Sr2MgRhO5 (Cmc21) by r²SCAN shifted to the HSE06 gap -> na(589 nm) 0.25, refractive index nb at 589 nm 2.46, index of refraction for c-polarized light (589 nm) 2.11
kurgantaite (SrCaB5O9Cl·H2O) by r²SCAN shifted to the HSE06 gap -> n(589 nm) at 36° from the b axis 1.64, n at 589 nm along the indicatrix axis 40° from the crystallographic c axis 1.65, index of refraction at 589 nm along a principal axis tilted 22° from a 1.68
monoclinic Tl2PbI4 (#12) by r²SCAN shifted to the HSE06 gap+SOC -> index of refraction at 589 nm along a principal axis tilted 15° from a 2.96, refractive index nb at 589 nm 3.10, n at 589 nm along the indicatrix axis 17° from the crystallographic c axis 3.15
monoclinic RbAgZrSe2S (#11) by r²SCAN+rVV10 shifted to the HSE06 gap -> index of refraction at 589 nm along a principal axis tilted 18° from a 2.73, n at 589 nm along the indicatrix axis 39° from the crystallographic c axis 3.17, refractive index nb at 589 nm 3.32